First-principles data

A neutral Pb vacancy (site 4 of 6) in Pb6SnSSe6 (Cm) (42-atom cell) was studied in DFT-HSE06, where its computed max. energy gap near E_F equals 0.630 eV and its computed energy of the lowest unoccupied state relative to the highest occupied state equals 0.000 eV.
Within DFT (LDA), a V_P[0] center (next to 1 B) in Ga3Al2B3P8 (No. 16) (supercell of 32 atoms) is found to have a computed max. energy gap near E_F of 0.402 eV and a computed energy of the lowest unoccupied state relative to the highest occupied state of 0.000 eV.
Cd2Zn5S5Te2 (R3m) was studied in r2SCAN+D3(BJ)-ATM, where its computed max. energy gap near E_F equals 0.565 eV and its computed energy of the lowest unoccupied state relative to the highest occupied state equals 0.565 eV.
Within DFT-HSE06, a Cd_Te[0] center (site 3 of 6) in ordered CdSe0.25Te0.75 (No. 6) (supercell of 32 atoms) is found to have a computed max. energy gap near E_F of 0.806 eV and a computed energy of the lowest unoccupied state relative to the highest occupied state of 0.000 eV.
Within r2SCAN+rVV10, Co substituting for Al (site 2 of 2) in Sc3In3Al2N8 (P3m1) (1 in 4) (remark: doubtful: the run may have ended in a false, metastable or unconverged electronic or spin state) is found to have a computed max. energy gap near E_F of 0.717 eV and a computed energy of the lowest unoccupied state relative to the highest occupied state of 0.000 eV.
Within PBE0, P substituting for O (next to 2 Al and 2 Mg) in MgAl2O4 (Cmcm) (1 in 40) is found to have a computed max. energy gap near E_F of 3.187 eV, a computed energy of the lowest unoccupied state relative to the highest occupied state of 3.187 eV, a total magnetic moment per cell of 1 Bohr magnetons and a max. atomic spin moment m_s of 0.409 Bohr magnetons.
A Te_S[0] center (site 5 of 5) in ordered MoS1.25Te0.75 (No. 6) (supercell of 24 atoms) was studied in r2SCAN+D3(BJ)-ATM, where its computed max. energy gap near E_F equals 0.844 eV and its computed energy of the lowest unoccupied state relative to the highest occupied state equals 0.844 eV.
Within BLYP, a V_O[0] center (next to 1 Sb and 2 Y) in Y2BiSbO8 (No. 65) (supercell of 24 atoms) is found to have a computed max. energy gap near E_F of 0.982 eV and a computed energy of the lowest unoccupied state relative to the highest occupied state of 0.277 eV.